Computed values

GFN1-xTB (tight binding) gives rutile TiO2 (P42/mnm, no. 136) a theoretical direct band gap of 1.492 eV. Measurements on TiO2 (P42/mnm) find a smallest direct gap of 3.2 eV (rutile).